Calculations on the (110) surface of ScAlN2 in P4/mmm (8.6 Å film) with PBE yield a computed band gap of 1.37 eV.
Calculations on cubic ordered Al0.75In0.25 in Pm-3m, No. 221 with PET-MAD-S 1.6 (machine-learned potential) yield a shear modulus (Hill average) of 14.96 GPa, a Young's modulus (Hill average) of 42.06 GPa, an energy of mixing from Al and In in the Fm-3m structure of 146.3 meV/atom, a Poisson's ratio (Hill average) of 0.406, a longitudinal speed of sound in a polycrystal of 4.606 km/s and a transverse speed of sound in a polycrystal of 1.833 km/s.
Calculations on a (11-20) film of CdS (about 8 Å thick, with Se for the outermost S) with LDA yield a computed band gap of 1.65 eV.
With PBEsol, we obtain for the hexagonal molybdenum mononitride (10-10) surface in P63/mmc, No. 194 (d_slab = 12.4 Å) (remark: doubtful: it includes the strain energy of another functional's geometry) a surface energy of 2.46 J/m2.
With PBE, we obtain for the (110) surface of zinc-blende AlAs in F-43m (6.1 Å film) a mean distance to the nearest neighbour of 2.467 Å, a distance between the film's outermost nuclei of 4.503 Å and a shortest distance between two atoms of 2.451 Å.
Calculations on SnSiO4 in C2221 with PBEsol yield a volume of 16.1 Å³/atom.
With PBEsol, we obtain for a neutral Si interstitial (Si_i) in tetragonal ordered Sn0.25Si0.75 in P-4m2, No. 115 (cell size N_atoms = 32) a largest shift of a host atom of 0.082 Å.
With PBEsol, we obtain for a neutral Cu interstitial (Cu_i) in tetragonal copper indium selenide in P-4m2, No. 115 (32-atom simulation cell, with respect to the elemental phases) a formation energy of 1.63 eV.
With LDA, we obtain for monoclinic ordered TaW0.5Mo0.5S4 in Cm, No. 8 (remark: doubtful: it includes the strain energy of another functional's geometry) a formation energy of -1.15 eV/atom.
With PBEsol, we obtain for a neutral Na-site vacancy (V_Na) (site 1 of 2) in rhombohedral ordered Na0.8Li0.2F in R-3m, No. 166 (cell size N_atoms = 30) a mean outward shift of the defect site's first shell of neighbours of 0.138 Å and a largest shift of a host atom of 0.141 Å.
With PBE, we obtain for the orthorhombic ZrTi2N3 (010) surface in Immm, No. 71 (d_slab = 4.4 Å) a mean distance to the nearest neighbour of 2.108 Å, a distance between the film's outermost nuclei of 2.309 Å and a shortest distance between two atoms of 2.080 Å.
Calculations on the rhombohedral NiAl6 (11-20) surface in R-3m, No. 166 (d_slab = 5.6 Å) with PBEsol yield a mean distance to the nearest neighbour of 2.599 Å, a distance between the film's outermost nuclei of 4.210 Å and a shortest distance between two atoms of 2.320 Å.
Calculations on the (100) surface of AgCuAl2 in Imm2 (4.4 Å film) with PW91 yield a surface energy of 1.17 J/m2.
With r2SCAN, we obtain for orthorhombic ordered Mg0.25Cd0.25Zn0.5O in Amm2, No. 38 a formation energy of -1.77 eV/atom.
With PBE, we obtain for an Al atom occupying a Sn lattice site (Al_Sn) (next to 6 Se) in a sheet of ordered SnSe1.5S0.5 (substituted fraction x = 1/12) a computed gap between filled and empty levels of 0.000 eV.
Calculations on InAlO3 in R32 with PBE yield a lattice constant a of 5.240 Å, a lattice constant c of 13.76 Å, a density of 5.778 g/cm³, a mean distance to the nearest neighbour of 1.991 Å and a mean distance from Al to its 6 nearest neighbours of 1.972 Å.
Calculations on the trigonal Zn3SeTe2 (11-20) surface in P3m1, No. 156 (d_slab = 8.5 Å) with r2SCAN yield an ionization potential of 5.60 eV.
Calculations on a neutral Ge-site vacancy (V_Ge) (site 3 of 4) in trigonal ordered Sn0.375Si0.125Ge0.5 in P3m1, No. 156 (cell size N_atoms = 32) with r2SCAN+rVV10 yield a computed gap between filled and empty levels of 0.000 eV.
With PBEsol, we obtain for rutile vanadium(IV) oxide in P42/mnm, No. 136 a density of states within about 0.2 eV of the Fermi level of 0.502 states/eV per atom, a spin polarisation near the Fermi level of 86.65 % and a largest spin moment on one atom of 1.002 μB.
With PW91, we obtain for the CsCl-type ScAg (110) surface (d_slab = 7.3 Å) a work function of 3.06 eV.
Calculations on NbW2CN2 in P3m1 with MS2 yield a density of states within about 0.4 eV of the Fermi level of 0.286 states/eV per atom.
With PBEsol, we obtain for monoclinic ordered ScIn0.5Al0.5O3 in Cm, No. 8 a volume of 12.4 Å³/atom.
Calculations on the zinc-blende Si0.5Ge0.5 (110) surface (H-terminated 9.9 Å slab) with MACE-MPA-0 (machine-learned potential) yield a surface energy relative to the bulk and H2 molecules of 0.153 J/m².
Calculations on a neutral Mo vacancy (next to 6 Se) in WMoS2Se2 in P3m1 (36-atom cell) with r2SCAN+rVV10 (remark: doubtful) yield a net spin moment of the cell of 0.277 μB and a largest spin moment on one atom of 0.032 μB.
Calculations on Sr2ZrRuO6 in P4/mmm with LDA yield a magnetic moment of 0.04 μB/atom.
Calculations on MgCdSnGeO6 in R3 with PBEsol yield an elastic constant C33 of 262.1 GPa, an elastic constant C44 of 83.88 GPa, a highest zone-centre vibration of the computed cell of 692.1 cm⁻¹, an energy of mixing from Cd2SnGeO6 and Mg2SnGeO6 in the R3 structure of 9.077 meV/atom, a Poisson's ratio (Hill average) of 0.289 and a longitudinal speed of sound in a polycrystal of 6.772 km/s.
With PBEsol, we obtain for a neutral Mg vacancy in MgCoO2 in Pc (32-atom cell, from the pure elements) a formation energy of 4.17 eV.
Calculations on the hexagonal ordered TiSe0.5S0.5 (11-20) surface in P-6m2, No. 187 (d_slab = 6.6 Å) with PBEsol yield a mean distance to the nearest neighbour of 2.382 Å, a distance between the film's outermost nuclei of 5.526 Å and a shortest distance between two atoms of 2.291 Å.
With MACE-MPA-0 (machine-learned potential), we obtain for a neutral O vacancy (next to 2 Hf and 1 Zr) in Hf2ZrTiO8 in Cmmm (24-atom cell, from the pure elements) a formation energy of 5.92 eV.
With PBE+D3(BJ), we obtain for a neutral B-site vacancy (V_B) (site 2 of 3) in monoclinic GaAl2B3N6 in Cm, No. 8 (36-atom simulation cell, with respect to the elemental phases) a formation energy of 6.72 eV.
Calculations on Si9C8N in Cm (middle pair) with LDA yield a computed widest gap near the Fermi level of 2.275 eV and a computed gap between filled and empty levels of 0.000 eV.
With r2SCAN, we obtain for the tetragonal tantalum monoarsenide (100) surface in I41md, No. 109 (d_slab = 3.5 Å) an electron affinity of 4.76 eV.